Formula & Symmetry & Method & Result \\
\hline
Sc2Ru4Ga3 & C2/m & r2SCAN & absorption of a small sphere in water (400 to 700 nm) 12 μm²/μm³; absorption of a small sphere in water (700 to 1350 nm) 4.2 μm²/μm³ \\
B₃FrH₁₂Sr & P2₁2₁2 & r2SCAN with spin–orbit coupling & valence spin splitting 8 meV; valence spin splitting coefficient α 0.09 eV Å; conduction spin splitting 1 meV \\